{"compound": "ordered W0.25Mo0.75Te2", "space_group": "P-6m2", "system": "uniaxial [1-100] strain of +1%", "method": "HSE06@PBE", "calculated smallest direct gap [eV]": 1.331}